Simulation summary

Sc2WOs3 (P63/mmc) | LDA | formation energy: -0.34 eV per atom
VReB₂ (I4₁md, No. 109) | r2SCAN | formation energy: -0.63 eV per atom
CaB₃C₃ (R32, No. 155) | r2SCAN | formation energy: -0.20 eV per atom
CaLaO(O2)F (Cm) | r2SCAN | formation energy: -3.00 eV per atom
AlB₂ (I4₁/amd, No. 141) | r2SCAN | formation energy: 0.10 eV per atom [measured: AlB2 (hexagonal, P6/mmm): formation enthalpy = -67 kJ/mol, or -0.231 eV/atom]
Ti2C (R-3m) | r2SCAN | formation energy: -0.73 eV per atom
Rb₁₀Ag₃O₄ (R3̄m, No. 166) | r2SCAN+rVV10 | formation energy: -0.74 eV per atom
V₂Mo₂C₃ (I4/mmm, No. 139) | r2SCAN | formation energy: -0.32 eV per atom